Crystal & Symmetry & Case & Method & B$_0$ [GPa] & experiment \\
\hline
Nb3VO8 & C2/m & - & SevenNet-l3i5 (machine-learned potential) & 184 & - \\
trigonal sodium silver chloride (NaAgCl$_2$) & P3m1, #156 & - & MACE-MPA-0 (machine-learned potential) & 20 & - \\
rhombohedral ordered Cs$_2$Hf$_{0.5}$Ti$_{0.5}$Cl$_6$ & R$\bar{3}$m, #166 & - & PET-OMat-S (machine-learned potential) & 8 & - \\
ZnTiCTe & R3m & - & SevenNet-l3i5 (machine-learned potential) & 33 & - \\
trigonal CdAs$_2$O$_6$ & P$\bar{3}$1m, #162 & - & GGA-PBE & 129 & - \\
Ta2Nb2ZrWN6 & P-6 & - & PET-OMat-S (machine-learned potential) & 280 & - \\
monoclinic ordered Ta$_{0.5}$Nb$_{0.5}$P & Pc, #7 & Pc configuration, 38% heteroatomic pairs & PET-OMat-S (machine-learned potential) & 197 & - \\
tetragonal titanium vanadium carbide (TiVC$_2$) & P4/mmm, #123 & - & GGA-PBE & 276 & - \\
tetragonal yttrium scandium nitride (YScN$_2$) & P4/mmm, #123 & - & GGA-PBEsol & 186 & - \\
Ga3PAsSb & P3m1 & on the lattice of In3PAsSb & PET-OMat-S (machine-learned potential) & 15 & - \\
L12 ScPt3 & Pm-3m & - & GGA-PBE & 198 & - \\
cubic platinum palladium silicide (PtPdSi) & F$\bar{4}$3m, #216 & - & GGA-PBEsol & 207 & - \\
tetragonal ordered ZnS$_{0.5}$Se$_{0.5}$ & P$\bar{4}$m2, #115 & - & GGA-PBE & 64 & - \\
trigonal ordered InP$_{0.5}$Sb$_{0.5}$ & P3m1, #156 & - & GGA-PBE & 45 & - \\
trigonal Te & P3$_1$21, #152 & - & GGA-PBEsol & 49 & bulk modulus = 23 GPa (298 K, isothermal) \\
monoclinic lead tungsten oxide (PbWO$_5$) & Pm, #6 & - & MACE-MPA-0 (machine-learned potential) & 84 & - \\
tetragonal Ni-Pt-Pd compound Ni$_2$PtPd & P4/mmm, #123 & - & MACE-MPA-0 (machine-learned potential) & 200 & - \\
HfSe2 & P-3m1 & on the lattice of HfS2 & PBE+D3(BJ) & 70 & - \\
monoclinic PbSi$_5$Ge$_5$C & Cm, #8 & - & PET-OMAD-S (machine-learned potential) & 77 & - \\
monoclinic BiSbSeTe$_2$ & Pm, #6 & - & PET-OMAD-S+D3(BJ) (machine-learned potential) & 43 & - \\
monoclinic Ga$_6$P$_4$AsSb & Cm, #8 & - & GFN1-xTB (tight binding) & 64 & - \\
B2 RuGa & Pm-3m & - & r²SCAN & 227 & - \\
Fe5Co2Ni3 & P4/mmm & - & MACE-MPA-0 (machine-learned potential) & 156 & - \\
WO3 & Pm-3m & - & GGA-PBEsol & 247 & WO3 (P21/c): bulk modulus = 27 GPa \\